DFT results

DFT-r2SCAN predicts that cubic quadruple perovskite Mn₇SrO₁₂ has a V/N of 10.1 Å^3/atom. DFT-r2SCAN predicts that Ta6SnSi [Pm-3] has a V/N of 17.6 Å^3/atom. DFT-r2SCAN gives Pd₂MgKH₆ [#225] a magnetic moment per atom of 0.00 μB/atom. DFT-PBE gives tantalum diarsenide [#12] a calculated energy gap of 0.00 eV. DFT-HSE06 gives Be₂MgO₃ [#44] an enthalpy of formation of -2.72 eV per atom. r²SCAN with independent particles and HSE06's gap predicts that diboron trioxide [#43] (gap: HSE06, wavelength: 589, thickness: 500) has an IPA optical dielectric constant of 2.40. PBEsol+DMFT at 600 K predicts that α-CrSr₂O₄ (double counting: following, kelvin: 600) has a magnetic-ion character at the poorer band edge in DMFT, set to 0 if gapless or if a wide band determines the gap of 0.0 %. r²SCAN+rVV10 gives Tl₂Cs₂IBr₃ [#166] a calculated energy gap of 3.00 eV. DFT-r2SCAN predicts that Eu2BN2Cl [R-3m] (remark: the magnetic order is undecided) has a site magnetic moment (max.) of 6.69 μB, a net magnetization of 1.38 T, an absolute value of the spin polarization at EF of 100 % and an energy gain of the FM state over the most stable alternative spin configuration of 0.0 meV per magnetic atom. DFT-r2SCAN gives GdLi₂KAs₂ [#164] a bulk modulus B0 of 35 GPa. DFT (HSE06) predicts that MnMgF₆ [#148] has a bandgap of the HSE06 calculation used as input to G0W0 of 5.18 eV. DFT-r2SCAN predicts that zinc aluminum sulfide [#82] has an optical dielectric constant calculated with r2SCAN of 4.74. r²SCAN+rVV10 gives InLi₃Br₆ [#12] a magnetic moment per atom of 0.00 μB/atom. DFT-HSE06 gives CuK₂P [#63] a calculated energy gap of 1.89 eV. DFT-r2SCAN predicts that CrRbF₃ [#152] has an enthalpy of formation of -2.88 eV per atom. DFT-PBE predicts that VTlCs₂S₄ [#121] has a magnetic moment per atom of 0.00 μB/atom.